First-principles data

With scalar-relativistic ωB97M-V, we obtain for a single gas-phase pair of neutral N and Hg atoms (state: lowest found, energy reference: free atoms) (remark: not checked against measurements) an interaction energy ΔE_int at 1.8 Å of 1.511 eV, an interaction energy ΔE_int at 2 Å of 0.560 eV, an interaction energy ΔE_int at 2.2 Å of 0.232 eV and an interaction energy ΔE_int at 2.4 Å of 0.107 eV.

With scalar-relativistic ωB97M-V, we obtain for a single gas-phase pair of neutral Ti and Ru atoms (state: lowest found, energy reference: free atoms) (remark: not checked against measurements) an interaction energy ΔE_int at 0.6 Å of 931.6 eV, an interaction energy ΔE_int at 0.7 Å of 525.2 eV, an interaction energy ΔE_int at 0.8 Å of 293.5 eV, an interaction energy ΔE_int at 0.9 Å of 167.5 eV, an interaction energy ΔE_int at 1 Å of 96.90 eV and an interaction energy ΔE_int at 1.1 Å of 55.46 eV.

With scalar-relativistic MP2, we obtain for a single gas-phase pair of neutral O and Ba atoms (state: lowest found, energy reference: free atoms) (remark: not checked against measurements) an interaction energy ΔE_int at 0.5 Å of 872.0 eV, an interaction energy ΔE_int at 0.6 Å of 499.1 eV, an interaction energy ΔE_int at 0.7 Å of 305.2 eV, an interaction energy ΔE_int at 0.8 Å of 190.0 eV, an interaction energy ΔE_int at 0.9 Å of 114.7 eV and an interaction energy ΔE_int at 1 Å of 66.66 eV.

With scalar-relativistic r2SCAN, we obtain for a single gas-phase pair of neutral Sb and Hg atoms (state: lowest found, energy reference: free atoms) (remark: not checked against measurements) an interaction energy ΔE_int at 0.9 Å of 542.9 eV, an interaction energy ΔE_int at 1 Å of 346.7 eV, an interaction energy ΔE_int at 1.1 Å of 223.5 eV, an interaction energy ΔE_int at 1.2 Å of 145.1 eV, an interaction energy ΔE_int at 1.3 Å of 94.12 eV and an interaction energy ΔE_int at 1.4 Å of 61.22 eV.